TASK on r²SCAN geometries run on 3C-SiC (F-43m) with Ga on 0.926% of the C sites (4.5×10²⁰ cm⁻³), periodic array of neutral dopants, at the undoped r2SCAN lattice, no spin-orbit coupling (remark: not checked against measurements) finished: projection of the CBM state onto Ga = 1.1 %, minority-spin CBM minus majority-spin CBM = 0.006 eV
DFT-r2SCAN run on 3C-SiC (F-43m) with Ga on 1.56% of the C sites (7.6×10²⁰ cm⁻³), periodic array of neutral dopants, at the undoped r2SCAN lattice, no spin-orbit coupling (remark: not checked against measurements) finished: projection of the CBM state onto Ga = 1.6 %, minority-spin CBM minus majority-spin CBM = 0.007 eV